Relaxed structures from a DFT study of the reaction O-H* + Sn(tBu)(NMe2)3 → O-Sn(tBu)(NMe2)2* + HNMe2 (first ligand exchange) on hydroxylated rutile SnO2(110), with 4.7 terminal OH and 4.7 bridging OH per nm²

They can include metastable forms and reference structures, such as a clean host or a free molecule. Learned potentials proposed many of the starting structures, and made any amorphous part.

A slab (C10H51N3O108Sn49), relaxed in r2SCAN+rVV10 with the first 90 atoms held:
221
Lattice="11.7086 0 0 4.0184 10.9974 0 0 0 35" pbc="T T F"
H 0.828 0.143 6.003
H 3.453 1.976 6.006
H 6.062 3.806 6
H 8.692 5.643 6.003
H 11.317 7.475 6.007
H 13.927 9.304 6.001
O 2.922 1.295 6.444
O 5.537 3.125 6.444
O 8.164 4.962 6.444
O 10.786 6.794 6.445
O 13.402 8.622 6.445
O 4.319 10.459 6.444
H 6.565 1.755 6.693
H 9.187 3.588 6.692
H 11.807 5.422 6.694
H 2.718 7.256 6.695
H 5.341 9.089 6.694
H 7.963 10.921 6.693
O 7.095 1.01 7.107
O 9.716 2.843 7.107
O 12.337 4.676 7.109
O 3.249 6.51 7.108
O 5.871 8.343 7.108
O 8.492 10.176 7.108
O 9.669 0.12 8.24
O 12.29 1.953 8.241
O 3.202 3.786 8.242
O 5.824 5.619 8.24
O 8.445 7.452 8.241
O 11.066 9.284 8.242
Sn 2.659 1.777 8.392
Sn 5.279 3.61 8.392
Sn 7.901 5.443 8.391
Sn 10.522 7.275 8.392
Sn 13.143 9.109 8.392
Sn 4.056 10.942 8.392
Sn 8.5 1.793 8.464
Sn 11.122 3.626 8.466
Sn 2.034 5.459 8.466
Sn 4.655 7.292 8.465
Sn 7.277 9.125 8.466
Sn 9.898 10.958 8.466
O 4.719 1.633 8.638
O 7.339 3.466 8.635
O 9.961 5.299 8.638
O 12.582 7.132 8.639
O 3.494 8.965 8.635
O 6.116 10.798 8.637
O 7.262 0.776 9.745
O 9.883 2.609 9.745
O 12.504 4.442 9.746
O 3.417 6.274 9.745
O 6.038 8.107 9.745
O 8.659 9.94 9.746
O 11.658 0.071 10.449
O 2.571 1.904 10.45
O 5.192 3.738 10.449
O 7.813 5.571 10.449
O 10.434 7.403 10.45
O 13.055 9.236 10.45
Sn 1.314 0.911 11.747
O 5.114 1.058 11.712
Sn 3.936 2.744 11.747
O 7.735 2.891 11.712
Sn 6.556 4.577 11.747
O 10.356 4.724 11.713
Sn 9.178 6.41 11.747
O 12.977 6.557 11.713
Sn 11.799 8.243 11.747
O 3.89 8.39 11.713
Sn 14.42 10.076 11.748
O 6.511 10.223 11.714
Sn 7.173 0.905 11.802
Sn 9.794 2.737 11.802
Sn 12.415 4.57 11.802
Sn 3.328 6.403 11.802
Sn 5.949 8.236 11.802
Sn 8.57 10.069 11.802
O 9.226 0.759 11.857
O 11.847 2.592 11.857
O 2.76 4.425 11.857
O 5.381 6.258 11.858
O 8.002 8.091 11.858
O 10.623 9.924 11.857
O 2.657 1.782 13.054
O 5.278 3.615 13.054
O 7.899 5.448 13.054
O 10.52 7.281 13.055
O 13.141 9.114 13.055
O 4.054 10.947 13.054
O 7.116 0.977 13.846
O 9.739 2.815 13.846
O 12.36 4.648 13.843
O 3.288 6.471 13.846
O 5.907 8.301 13.853
O 8.524 10.129 13.853
O 9.64 0.167 15.029
O 12.262 2.003 15.027
Sn 11.697 0.019 15.097
Sn 2.6 1.847 15.109
Sn 8.466 1.844 15.149
Sn 5.225 3.683 15.096
O 3.17 3.827 15.057
Sn 7.851 5.517 15.099
Sn 13.708 5.515 15.139
O 5.798 5.663 15.052
Sn 10.472 7.353 15.096
O 8.418 7.494 15.05
Sn 13.1 9.189 15.106
O 11.043 9.332 15.064
Sn 5.839 0.012 15.157
O 4.66 1.697 15.189
O 7.286 3.532 15.194
Sn 11.087 3.677 15.15
O 9.909 5.365 15.193
O 12.532 7.202 15.193
Sn 4.631 7.35 15.16
O 3.447 9.025 15.177
Sn 7.239 9.173 15.167
O 6.068 10.858 15.178
O 7.209 0.853 16.444
O 12.449 4.529 16.441
O 3.36 6.359 16.44
O 9.829 2.688 16.45
O 5.984 8.191 16.485
O 8.597 10.013 16.464
O 11.623 0.132 17.123
O 5.133 3.806 17.148
O 2.496 1.935 17.173
O 7.762 5.652 17.159
O 10.384 7.481 17.152
O 13.055 9.315 17.17
O 5.061 1.125 18.219
O 7.688 2.962 18.273
O 10.301 4.789 18.285
O 12.932 6.624 18.263
Sn 3.885 2.782 18.417
Sn 6.52 4.617 18.422
Sn 9.151 6.46 18.43
Sn 11.78 8.309 18.407
O 3.864 8.438 18.352
O 6.462 10.249 18.385
Sn 1.242 0.936 18.492
Sn 7.114 0.984 18.496
Sn 9.753 2.797 18.508
Sn 12.364 4.648 18.492
Sn 3.279 6.467 18.477
Sn 8.524 10.147 18.521
Sn 14.43 10.158 18.481
O 2.731 4.467 18.648
O 5.347 6.274 18.642
Sn 5.908 8.293 18.574
O 9.167 0.809 18.654
O 11.822 2.668 18.654
O 7.99 8.131 18.719
O 10.6 9.965 18.652
O 2.696 1.756 19.81
O 5.3 3.566 19.781
O 7.934 5.404 19.797
O 10.583 7.234 19.776
O 13.156 9.07 19.805
O 4.035 10.978 19.755
H 3.263 1.01 20.188
H 5.833 2.812 20.181
H 8.467 4.649 20.189
H 11.12 6.487 20.177
H 13.675 8.307 20.178
O 8.354 10.759 20.439
O 6.805 1.429 20.455
O 9.476 3.262 20.472
O 12.133 5.129 20.461
O 2.992 6.889 20.46
O 5.666 8.272 20.648
H 4.877 7.706 20.725
H 6.14 0.794 20.775
H 2.414 6.201 20.826
H 8.894 2.596 20.867
H 11.586 4.452 20.884
H 8.005 10.103 21.101
H 4.692 10.243 21.259
H 4.927 5.802 21.428
H 8.11 7.4 21.487
H 9.538 8.425 21.607
H 14.279 10.746 21.857
H 6.584 5.625 22.007
H 12.029 1.352 22.123
H 14.596 9.021 22.107
C 8.669 8.053 22.159
C 5.536 5.62 22.31
N 4.575 10.268 22.291
H 1.98 0.815 22.445
C 14.831 10.024 22.46
N 7.837 9.178 22.585
C 0.932 0.645 22.689
H 5.295 4.606 22.657
H 9.335 10.625 22.766
H 3.149 6.869 22.923
H 9.045 7.459 23.007
Sn 5.906 8.681 23.068
C 5.249 6.591 23.442
C 8.6 10.117 23.401
H 14.54 10.116 23.503
H 0.787 0.783 23.758
C 3.764 6.619 23.788
H 7.945 10.866 23.845
H 3.46 5.62 24.13
H 9.153 9.624 24.211
H 7.13 6.189 24.495
H 3.543 7.32 24.598
C 6.052 6.192 24.679
H 5.767 5.17 24.957
N 5.887 9.517 24.978
H 3.894 10.196 25.065
H 7.755 8.624 25.391
H 5.845 6.838 25.533
C 4.723 9.935 25.72
C 6.952 9.166 25.893
H 4.941 10.825 26.332
H 4.358 9.159 26.417
H 7.399 10.06 26.359
H 6.597 8.523 26.716

A slab (C10H51N3O108Sn49), relaxed in r2SCAN+rVV10 with the first 90 atoms held:
221
Lattice="11.7086 0 0 4.0184 10.9974 0 0 0 35" pbc="T T F"
H 0.828 0.143 6.003
H 3.453 1.976 6.006
H 6.062 3.806 6
H 8.692 5.643 6.003
H 11.317 7.475 6.007
H 13.927 9.304 6.001
O 2.922 1.295 6.444
O 5.537 3.125 6.444
O 8.164 4.962 6.444
O 10.786 6.794 6.445
O 13.402 8.622 6.445
O 4.319 10.459 6.444
H 6.565 1.755 6.693
H 9.187 3.588 6.692
H 11.807 5.422 6.694
H 2.718 7.256 6.695
H 5.341 9.089 6.694
H 7.963 10.921 6.693
O 7.095 1.01 7.107
O 9.716 2.843 7.107
O 12.337 4.676 7.109
O 3.249 6.51 7.108
O 5.871 8.343 7.108
O 8.492 10.176 7.108
O 9.669 0.12 8.24
O 12.29 1.953 8.241
O 3.202 3.786 8.242
O 5.824 5.619 8.24
O 8.445 7.452 8.241
O 11.066 9.284 8.242
Sn 2.659 1.777 8.392
Sn 5.279 3.61 8.392
Sn 7.901 5.443 8.391
Sn 10.522 7.275 8.392
Sn 13.143 9.109 8.392
Sn 4.056 10.942 8.392
Sn 8.5 1.793 8.464
Sn 11.122 3.626 8.466
Sn 2.034 5.459 8.466
Sn 4.655 7.292 8.465
Sn 7.277 9.125 8.466
Sn 9.898 10.958 8.466
O 4.719 1.633 8.638
O 7.339 3.466 8.635
O 9.961 5.299 8.638
O 12.582 7.132 8.639
O 3.494 8.965 8.635
O 6.116 10.798 8.637
O 7.262 0.776 9.745
O 9.883 2.609 9.745
O 12.504 4.442 9.746
O 3.417 6.274 9.745
O 6.038 8.107 9.745
O 8.659 9.94 9.746
O 11.658 0.071 10.449
O 2.571 1.904 10.45
O 5.192 3.738 10.449
O 7.813 5.571 10.449
O 10.434 7.403 10.45
O 13.055 9.236 10.45
Sn 1.314 0.911 11.747
O 5.114 1.058 11.712
Sn 3.936 2.744 11.747
O 7.735 2.891 11.712
Sn 6.556 4.577 11.747
O 10.356 4.724 11.713
Sn 9.178 6.41 11.747
O 12.977 6.557 11.713
Sn 11.799 8.243 11.747
O 3.89 8.39 11.713
Sn 14.42 10.076 11.748
O 6.511 10.223 11.714
Sn 7.173 0.905 11.802
Sn 9.794 2.737 11.802
Sn 12.415 4.57 11.802
Sn 3.328 6.403 11.802
Sn 5.949 8.236 11.802
Sn 8.57 10.069 11.802
O 9.226 0.759 11.857
O 11.847 2.592 11.857
O 2.76 4.425 11.857
O 5.381 6.258 11.858
O 8.002 8.091 11.858
O 10.623 9.924 11.857
O 2.657 1.782 13.054
O 5.278 3.615 13.054
O 7.899 5.448 13.054
O 10.52 7.281 13.055
O 13.141 9.114 13.055
O 4.054 10.947 13.054
O 9.741 2.81 13.848
O 12.362 4.644 13.848
O 3.278 6.478 13.848
O 7.119 0.974 13.851
O 5.901 8.311 13.852
O 8.52 10.14 13.854
O 9.643 0.166 15.047
O 12.261 1.998 15.044
O 3.174 3.832 15.046
O 5.797 5.665 15.047
O 8.416 7.496 15.048
Sn 11.695 0.02 15.101
Sn 2.606 1.853 15.099
Sn 5.227 3.687 15.098
Sn 7.849 5.518 15.099
Sn 13.707 5.513 15.149
Sn 10.469 7.352 15.096
Sn 13.091 9.186 15.097
O 11.038 9.33 15.05
Sn 5.84 0.013 15.166
O 4.665 1.7 15.192
Sn 8.464 1.845 15.152
O 7.287 3.533 15.198
Sn 11.085 3.678 15.152
O 9.907 5.364 15.197
O 12.529 7.199 15.194
Sn 4.624 7.348 15.154
O 3.443 9.031 15.197
Sn 7.244 9.179 15.162
O 6.063 10.863 15.199
O 12.452 4.515 16.449
O 3.366 6.352 16.448
O 7.218 0.847 16.456
O 9.83 2.682 16.455
O 5.988 8.184 16.465
O 8.602 10.012 16.47
O 11.609 0.149 17.164
O 2.513 1.98 17.155
O 5.137 3.82 17.155
O 7.757 5.653 17.162
O 10.377 7.482 17.153
O 13.004 9.316 17.156
O 5.063 1.128 18.222
O 7.686 2.958 18.275
O 10.305 4.785 18.271
O 12.924 6.619 18.256
O 3.837 8.453 18.279
O 6.458 10.281 18.308
Sn 1.284 0.967 18.444
Sn 3.901 2.795 18.432
Sn 6.52 4.627 18.435
Sn 9.146 6.461 18.43
Sn 11.764 8.295 18.426
Sn 14.384 10.129 18.435
Sn 7.116 0.979 18.509
Sn 9.743 2.809 18.509
Sn 12.367 4.641 18.5
Sn 3.274 6.476 18.496
Sn 5.904 8.304 18.522
Sn 8.515 10.154 18.54
O 9.195 0.804 18.681
O 11.817 2.636 18.674
O 2.732 4.471 18.66
O 5.349 6.296 18.672
O 7.983 8.139 18.705
O 10.593 9.962 18.678
O 2.687 1.755 19.795
O 5.309 3.576 19.795
O 7.934 5.411 19.802
O 10.575 7.213 19.781
O 13.163 9.078 19.796
O 4.082 10.906 19.803
H 3.245 1.005 20.201
H 5.845 2.82 20.193
H 8.465 4.658 20.203
H 11.111 6.461 20.181
H 13.691 8.324 20.198
H 4.611 10.157 20.203
O 8.306 10.792 20.447
O 6.8 1.439 20.457
O 9.483 3.295 20.466
O 12.114 5.122 20.459
O 2.972 6.945 20.451
O 5.585 8.695 20.487
H 6.13 0.812 20.782
H 4.929 8.049 20.793
H 8.96 2.61 20.906
H 11.579 4.44 20.889
H 2.407 6.266 20.851
H 8.036 10.178 21.186
H 6.164 6.131 21.547
H 9.788 8.803 21.513
H 8.485 7.619 21.579
H 3.538 9.405 21.932
H 1.393 0.31 22.042
H 4.55 6.401 22.215
C 9.066 8.322 22.18
C 5.521 5.942 22.408
H 5.359 4.857 22.459
N 8.189 9.335 22.762
H 9.645 10.839 22.788
H 9.644 7.756 22.927
C 3.646 9.355 23.027
C 1.194 0.192 23.12
H 8.158 5.806 23.097
H 3.472 8.319 23.326
H 0.343 0.84 23.362
H 14.544 9.966 23.448
N 4.922 9.826 23.511
C 8.977 10.326 23.49
H 2.064 0.568 23.663
C 6.149 6.417 23.707
Sn 6.522 8.59 23.754
C 7.474 5.692 23.939
H 4.315 0.074 23.957
H 7.269 4.619 24.05
H 9.605 9.887 24.278
H 7.982 6.021 24.848
H 4.247 6.659 24.77
C 5.214 6.163 24.889
H 5.021 5.086 24.968
H 8.873 8.2 25.6
N 6.988 9.119 25.685
H 5.649 6.492 25.836
H 5.126 9.969 26.093
C 8.125 8.512 26.332
C 5.969 9.524 26.624
H 7.857 7.625 26.935
H 8.612 9.223 27.017
H 5.587 8.685 27.232
H 6.369 10.269 27.327

A slab (C10H51N3O108Sn49), relaxed in r2SCAN+rVV10 with the first 90 atoms held:
221
Lattice="11.7086 0 0 4.0184 10.9974 0 0 0 35" pbc="T T F"
H 0.828 0.143 6.003
H 3.453 1.976 6.006
H 6.062 3.806 6
H 8.692 5.643 6.003
H 11.317 7.475 6.007
H 13.927 9.304 6.001
O 2.922 1.295 6.444
O 5.537 3.125 6.444
O 8.164 4.962 6.444
O 10.786 6.794 6.445
O 13.402 8.622 6.445
O 4.319 10.459 6.444
H 6.565 1.755 6.693
H 9.187 3.588 6.692
H 11.807 5.422 6.694
H 2.718 7.256 6.695
H 5.341 9.089 6.694
H 7.963 10.921 6.693
O 7.095 1.01 7.107
O 9.716 2.843 7.107
O 12.337 4.676 7.109
O 3.249 6.51 7.108
O 5.871 8.343 7.108
O 8.492 10.176 7.108
O 9.669 0.12 8.24
O 12.29 1.953 8.241
O 3.202 3.786 8.242
O 5.824 5.619 8.24
O 8.445 7.452 8.241
O 11.066 9.284 8.242
Sn 2.659 1.777 8.392
Sn 5.279 3.61 8.392
Sn 7.901 5.443 8.391
Sn 10.522 7.275 8.392
Sn 13.143 9.109 8.392
Sn 4.056 10.942 8.392
Sn 8.5 1.793 8.464
Sn 11.122 3.626 8.466
Sn 2.034 5.459 8.466
Sn 4.655 7.292 8.465
Sn 7.277 9.125 8.466
Sn 9.898 10.958 8.466
O 4.719 1.633 8.638
O 7.339 3.466 8.635
O 9.961 5.299 8.638
O 12.582 7.132 8.639
O 3.494 8.965 8.635
O 6.116 10.798 8.637
O 7.262 0.776 9.745
O 9.883 2.609 9.745
O 12.504 4.442 9.746
O 3.417 6.274 9.745
O 6.038 8.107 9.745
O 8.659 9.94 9.746
O 11.658 0.071 10.449
O 2.571 1.904 10.45
O 5.192 3.738 10.449
O 7.813 5.571 10.449
O 10.434 7.403 10.45
O 13.055 9.236 10.45
Sn 1.314 0.911 11.747
O 5.114 1.058 11.712
Sn 3.936 2.744 11.747
O 7.735 2.891 11.712
Sn 6.556 4.577 11.747
O 10.356 4.724 11.713
Sn 9.178 6.41 11.747
O 12.977 6.557 11.713
Sn 11.799 8.243 11.747
O 3.89 8.39 11.713
Sn 14.42 10.076 11.748
O 6.511 10.223 11.714
Sn 7.173 0.905 11.802
Sn 9.794 2.737 11.802
Sn 12.415 4.57 11.802
Sn 3.328 6.403 11.802
Sn 5.949 8.236 11.802
Sn 8.57 10.069 11.802
O 9.226 0.759 11.857
O 11.847 2.592 11.857
O 2.76 4.425 11.857
O 5.381 6.258 11.858
O 8.002 8.091 11.858
O 10.623 9.924 11.857
O 2.657 1.782 13.054
O 5.278 3.615 13.054
O 7.899 5.448 13.054
O 10.52 7.281 13.055
O 13.141 9.114 13.055
O 4.054 10.947 13.054
O 9.739 2.808 13.849
O 12.36 4.644 13.846
O 3.276 6.478 13.845
O 5.902 8.312 13.849
O 7.121 0.975 13.853
O 8.522 10.143 13.854
O 9.641 0.166 15.045
O 12.263 1.999 15.04
O 3.172 3.831 15.036
O 5.796 5.665 15.042
O 8.419 7.499 15.043
O 11.037 9.328 15.045
Sn 11.694 0.022 15.098
Sn 2.607 1.853 15.101
Sn 5.226 3.686 15.098
Sn 7.849 5.521 15.098
Sn 13.706 5.511 15.147
Sn 4.622 7.348 15.15
Sn 10.47 7.352 15.099
Sn 13.09 9.186 15.096
Sn 5.844 0.014 15.17
O 4.665 1.7 15.194
Sn 8.46 1.845 15.164
O 7.286 3.535 15.191
Sn 11.085 3.678 15.151
O 9.908 5.366 15.193
O 12.528 7.198 15.194
O 3.441 9.032 15.19
Sn 7.246 9.182 15.161
O 6.063 10.865 15.193
O 3.364 6.343 16.44
O 7.211 0.844 16.467
O 9.838 2.681 16.452
O 12.452 4.516 16.451
O 5.991 8.181 16.45
O 8.607 10.017 16.474
O 5.128 3.817 17.15
O 12.995 9.318 17.15
O 11.607 0.156 17.153
O 2.517 1.983 17.158
O 7.762 5.66 17.153
O 10.376 7.485 17.16
O 7.684 2.962 18.216
O 3.827 8.449 18.227
O 5.071 1.128 18.278
O 10.306 4.794 18.273
O 12.926 6.619 18.268
O 6.454 10.283 18.27
Sn 1.278 0.963 18.44
Sn 3.903 2.795 18.441
Sn 6.523 4.629 18.419
Sn 9.14 6.466 18.44
Sn 11.766 8.297 18.425
Sn 14.388 10.128 18.421
Sn 7.119 0.988 18.538
Sn 9.737 2.813 18.506
Sn 12.364 4.642 18.506
Sn 3.28 6.473 18.488
Sn 5.893 8.311 18.504
Sn 8.513 10.15 18.546
O 5.352 6.3 18.643
O 9.198 0.798 18.666
O 11.813 2.638 18.676
O 2.731 4.469 18.67
O 7.972 8.137 18.695
O 10.6 9.971 18.701
O 2.686 1.732 19.791
O 5.317 3.592 19.781
O 7.929 5.407 19.792
O 10.563 7.243 19.798
O 13.192 9.053 19.777
O 4.079 10.899 19.792
H 3.222 0.956 20.182
H 5.877 2.853 20.192
H 8.465 4.649 20.187
H 11.095 6.489 20.197
H 13.726 8.302 20.177
H 4.606 10.134 20.187
O 3.035 6.959 20.449
O 5.514 8.732 20.442
O 6.948 1.625 20.452
O 9.422 3.273 20.454
O 12.108 5.124 20.464
O 8.223 10.691 20.462
H 8.756 2.642 20.782
H 4.876 8.075 20.764
H 11.576 4.442 20.899
H 2.507 6.276 20.888
H 7.881 10.006 21.109
H 6.654 1.013 21.176
H 10.852 9.526 21.381
H 12.334 10.431 21.646
H 4.362 2.078 21.67
H 7.965 7.255 21.929
H 9.5 8.116 21.963
C 11.459 10.006 22.148
H 2.129 0.976 22.465
C 8.577 7.951 22.515
H 3.88 3.498 22.597
C 4.419 2.544 22.652
N 7.836 9.2 22.691
N 6.691 0.086 22.782
H 6.018 8.173 22.817
H 11.826 9.236 22.845
H 5.469 2.767 22.854
H 8.348 1.356 22.997
C 2.302 1.48 23.419
H 1.829 2.469 23.35
C 6.586 8.909 23.392
H 8.82 7.459 23.471
H 5.969 9.805 23.479
C 7.571 0.895 23.622
C 3.787 1.663 23.725
Sn 8.871 10.74 23.66
H 7.016 1.698 24.111
H 1.784 0.924 24.204
H 8.079 0.317 24.407
H 6.75 8.494 24.399
H 11.179 9.322 25.027
C 3.966 2.308 25.097
H 3.498 3.3 25.084
H 5.018 2.442 25.359
N 9.312 10.118 25.563
H 10.095 8.145 25.789
C 10.408 9.203 25.791
H 3.497 1.733 25.896
H 7.39 10.565 26.295
C 8.256 9.943 26.536
H 7.902 8.901 26.601
H 10.879 9.397 26.766
H 8.598 10.23 27.542

A slab (C10H51N3O108Sn49), relaxed in r2SCAN+rVV10 with the first 90 atoms held:
221
Lattice="11.7086 0 0 4.0184 10.9974 0 0 0 35" pbc="T T F"
H 0.828 0.143 6.003
H 3.453 1.976 6.006
H 6.062 3.806 6
H 8.692 5.643 6.003
H 11.317 7.475 6.007
H 13.927 9.304 6.001
O 2.922 1.295 6.444
O 5.537 3.125 6.444
O 8.164 4.962 6.444
O 10.786 6.794 6.445
O 13.402 8.622 6.445
O 4.319 10.459 6.444
H 6.565 1.755 6.693
H 9.187 3.588 6.692
H 11.807 5.422 6.694
H 2.718 7.256 6.695
H 5.341 9.089 6.694
H 7.963 10.921 6.693
O 7.095 1.01 7.107
O 9.716 2.843 7.107
O 12.337 4.676 7.109
O 3.249 6.51 7.108
O 5.871 8.343 7.108
O 8.492 10.176 7.108
O 9.669 0.12 8.24
O 12.29 1.953 8.241
O 3.202 3.786 8.242
O 5.824 5.618 8.24
O 8.445 7.452 8.241
O 11.066 9.284 8.242
Sn 2.659 1.777 8.392
Sn 5.279 3.61 8.392
Sn 7.901 5.443 8.391
Sn 10.522 7.275 8.392
Sn 13.143 9.109 8.392
Sn 4.056 10.942 8.392
Sn 8.5 1.793 8.464
Sn 11.122 3.626 8.466
Sn 2.034 5.459 8.466
Sn 4.655 7.292 8.465
Sn 7.277 9.125 8.466
Sn 9.898 10.958 8.466
O 4.719 1.633 8.638
O 7.339 3.466 8.635
O 9.961 5.299 8.638
O 12.582 7.132 8.638
O 3.494 8.965 8.635
O 6.116 10.798 8.637
O 7.262 0.776 9.745
O 9.883 2.609 9.745
O 12.504 4.442 9.746
O 3.417 6.274 9.746
O 6.038 8.107 9.745
O 8.659 9.94 9.746
O 11.658 0.071 10.449
O 2.571 1.904 10.45
O 5.192 3.738 10.449
O 7.813 5.57 10.449
O 10.434 7.403 10.45
O 13.056 9.236 10.45
Sn 1.314 0.911 11.747
O 5.114 1.058 11.712
Sn 3.936 2.744 11.747
O 7.735 2.891 11.712
Sn 6.556 4.577 11.747
O 10.356 4.724 11.713
Sn 9.178 6.41 11.747
O 12.977 6.557 11.713
Sn 11.799 8.243 11.747
O 3.89 8.39 11.713
Sn 14.42 10.076 11.748
O 6.511 10.223 11.714
Sn 7.173 0.904 11.802
Sn 9.794 2.737 11.802
Sn 12.415 4.57 11.802
Sn 3.328 6.403 11.802
Sn 5.949 8.236 11.802
Sn 8.57 10.069 11.802
O 9.226 0.759 11.857
O 11.847 2.592 11.857
O 2.76 4.425 11.858
O 5.381 6.258 11.858
O 8.002 8.091 11.858
O 10.623 9.924 11.857
O 2.657 1.782 13.054
O 5.278 3.615 13.054
O 7.899 5.448 13.054
O 10.52 7.28 13.054
O 13.141 9.114 13.054
O 4.054 10.947 13.054
O 9.741 2.809 13.848
O 12.361 4.643 13.846
O 3.277 6.478 13.845
O 5.902 8.311 13.849
O 7.12 0.974 13.851
O 8.522 10.142 13.853
O 9.644 0.166 15.046
O 12.264 2 15.039
O 3.173 3.83 15.039
O 5.796 5.665 15.044
O 8.419 7.497 15.044
O 11.036 9.328 15.044
Sn 11.697 0.022 15.098
Sn 2.608 1.852 15.102
Sn 5.226 3.686 15.099
Sn 7.849 5.52 15.098
Sn 13.706 5.511 15.147
Sn 10.47 7.351 15.099
Sn 13.09 9.186 15.095
Sn 5.843 0.012 15.169
O 4.665 1.699 15.192
Sn 8.463 1.845 15.158
O 7.286 3.533 15.192
Sn 11.086 3.678 15.152
O 9.908 5.365 15.194
O 12.528 7.197 15.192
Sn 4.622 7.348 15.15
O 3.442 9.032 15.19
Sn 7.247 9.181 15.16
O 6.065 10.864 15.193
O 3.363 6.344 16.441
O 7.217 0.842 16.459
O 9.836 2.682 16.451
O 12.452 4.517 16.452
O 5.991 8.181 16.451
O 8.607 10.012 16.474
O 12.995 9.315 17.146
O 11.616 0.158 17.154
O 2.515 1.981 17.16
O 5.128 3.818 17.152
O 7.76 5.657 17.154
O 10.376 7.482 17.159
O 5.074 1.128 18.242
O 7.683 2.959 18.231
O 3.828 8.449 18.226
O 10.305 4.79 18.273
O 12.924 6.62 18.273
O 6.457 10.281 18.287
Sn 3.904 2.791 18.441
Sn 6.521 4.627 18.422
Sn 9.139 6.464 18.439
Sn 11.764 8.297 18.427
Sn 14.389 10.131 18.412
Sn 1.285 0.964 18.451
Sn 7.118 0.981 18.523
Sn 9.738 2.811 18.505
Sn 12.365 4.64 18.507
Sn 3.277 6.475 18.49
Sn 5.893 8.308 18.503
Sn 8.517 10.149 18.549
O 5.35 6.297 18.646
O 9.198 0.801 18.656
O 11.816 2.636 18.678
O 2.732 4.47 18.67
O 7.971 8.136 18.7
O 10.602 9.967 18.693
O 2.696 1.739 19.799
O 5.319 3.579 19.788
O 7.926 5.405 19.794
O 10.555 7.236 19.798
O 13.189 9.074 19.769
O 4.076 10.9 19.793
H 3.251 0.974 20.196
H 5.882 2.831 20.174
H 8.459 4.648 20.19
H 11.089 6.48 20.191
H 13.719 8.327 20.178
H 4.594 10.134 20.189
O 6.941 1.576 20.45
O 3.031 6.967 20.45
O 5.499 8.7 20.446
O 8.278 10.76 20.438
O 9.439 3.273 20.457
O 12.099 5.125 20.463
H 8.82 2.615 20.816
H 4.855 8.04 20.752
H 11.567 4.441 20.894
H 2.506 6.285 20.892
H 6.5 0.986 21.096
H 8.154 10.145 21.219
H 7.434 7.666 21.731
H 11.625 8.445 21.738
H 11.794 10.192 21.967
H 9.159 7.745 22.113
H 5.076 2.688 22.255
C 11.96 9.223 22.441
H 3.966 1.335 22.462
C 8.158 7.949 22.501
H 5.944 9.445 22.504
H 13.043 9.101 22.574
N 8.016 9.378 22.796
C 4.803 1.862 22.922
H 7.404 2.459 22.958
N 5.94 0.963 23.09
C 6.67 9.685 23.283
H 7.985 7.308 23.38
H 6.581 10.751 23.511
C 7.083 1.672 23.653
H 11.103 7.009 23.685
N 11.286 9.137 23.72
H 7.923 0.988 23.799
H 4.461 2.316 23.866
Sn 9.548 10.149 23.976
H 6.398 9.118 24.187
C 11.462 7.833 24.325
H 12.528 7.648 24.517
H 6.862 2.161 24.617
H 10.939 7.767 25.281
H 3.228 0.393 25.86
H 4.661 1.414 26.05
H 7.463 8.833 26.12
C 9.109 10.272 26.131
C 4.189 0.483 26.372
H 6.927 0.384 26.546
H 9.035 8.11 26.476
C 8.42 9.001 26.618
H 11.126 9.634 26.696
C 10.438 10.466 26.858
H 3.982 0.575 27.446
H 8.216 9.088 27.695
H 10.252 10.542 27.938
